An inhibitor layer of CF3C2H4SH (bound by CF3C2H4SH + OH* → C3H4SF3* + H2O) on amorphous HfO2 with 6.7 OH per nm² (1.19 nm² cell, 0.8 molecules per nm²) was studied in r2SCAN+rVV10 (remark: one patch of a glass that a learned potential made), where its mean length of the S-Hf bonds to the surface equals 2.71 Å, its mean Bader charge of a molecule's largest adsorbed fragment equals -0.67 e and its change in the cell's dipole moment from the uninhibited surface (positive if its positive end points outward) equals -0.18 e Å.